Crystal & Symmetry & System & Theory & Remark & ω$_{max}$(Γ) [cm-1] \\
\hline
TaVGe & No. 139 & - & PBEsol & without LO-TO splitting & 274 \\
MoBaS$_{4}$ & No. 88 & - & PET-MAD-S 1.6 (machine-learned potential) & without LO-TO splitting & 496 \\
V3Ge & Pm-3n & on the lattice of V3Sn & PBEsol & without LO-TO splitting & 211 \\
SnGe$_{2}$SSe$_{2}$ & No. 156 & - & PET-MAD-S 1.6 (machine-learned potential) & doubtful: it relaxed to a cell whose proportions differ from the given one's by over 8%; without LO-TO splitting & 269 \\
NbTiMoCo & P4mm & - & PBEsol & without LO-TO splitting & 306 \\
Zn$_{4}$RbAs$_{3}$ & No. 123 & -0.5% (001) biaxial strain & PBEsol & without LO-TO splitting & 228 \\
Ag$_{5}$Pd$_{4}$ & No. 71 & - & EAM (force field) & without LO-TO splitting & 176 \\
Fe3CoPt2 & C2/m & - & PBEsol & without LO-TO splitting & 259 \\
Hf$_{3}$Si$_{5}$C$_{8}$ & No. 156 & - & PET-OMAD-S (machine-learned potential) & without LO-TO splitting & 867 \\
ScTaBi & I4/mmm & - & PET-OMAD-S (machine-learned potential) & without LO-TO splitting & 243 \\
CdSn$_{2}$Br$_{6}$ & No. 162 & - & LDA & without LO-TO splitting & 169 \\
C$_{8}$H$_{8}$Br$_{4}$ & No. 14 & under 1 GPa pressure & HSE06+D3(BJ) & without LO-TO splitting & 3160 \\